| Compound | Symmetry | System | Theory | Calculated energy band gap [eV] | experiment |
|---|---|---|---|---|---|
| In₂GaAl₃As₆ | C222, #21 | - | HSE06 | 1.63 | - |
| Y₂BiO₂ | I4/mmm, #139 | under uniaxial strain of +1.5% in the [100] direction | HISS | 0.00 | unstrained Y2BiO2 (I4/mmm): band gap = 0 eV (a metal, no gap) |
| Sc₂SeS₂ | Pm, #6 | - | HSE06 | 2.13 | - |
| ZrNiSi₂ | P4mm, #99 | - | HSE06 | 0.00 | - |